hydroxylated (-111) face of monoclinic-phase HfO$_{2}$ bearing 2.3 terminal and 2.3 bridging OH groups per square nanometer, C atom (bonded to 3 H and C; 1.6 Å above the adsorbate-free surface's top heavy atom) of intact adsorbed Hf(NEt2)4, surface coverage 0.57 nm⁻² | HSE06 ΔSCF on r2SCAN+rVV10 geometries (remark: its lab check passed, but had no case like this; at best metastable, as a reacted form is lower) | C 1s BE (vs. E$_{vac}$ of the adsorbate-free surface, one-point calibration to experiment) 289.76 eV
hydroxyl-terminated α-Al$_{2}$O$_{3}$(0001) at a bridging OH coverage of 15.3 nm⁻², C atom (bonded to 3 H and Al; C-Al 1.98 Å; one of 2 alike) of intact adsorbed Al2Me6, surface coverage 0.73 nm⁻² | HSE06 ΔSCF on r2SCAN+rVV10 geometries (remark: its lab check passed, but had no case like this; partly dissociated, with a bond stretched by over 18%) | C 1s BE (vs. E$_{vac}$ of the adsorbate-free surface, one-point calibration to experiment) 287.66 eV